Calculated properties

LDA gives the perovskite modification of SrHfO3 ((111) film at 0% biaxial strain, space group Pnma, pseudocubic axes a ≤ b ≤ c) (remark: the same calculation in r2SCAN+rVV10 missed its lab check; r2SCAN+rVV10 missed a lab check of how strain shifts anatase's soft mode) a b-axis soft-mode frequency of 140 1/cm, a wavenumber of the soft transverse optical phonon polarised along c of 140 1/cm, a relative contribution of the soft mode to the lattice dielectric constant along b of 0.13 and a fraction of the c-axis ionic permittivity due to the soft mode of 0.13.